First-principles data

Bi2S2AtI in Pmm2 by r2SCAN with spin-orbit coupling -> band gap with spin-orbit coupling in r2SCAN 0.77 eV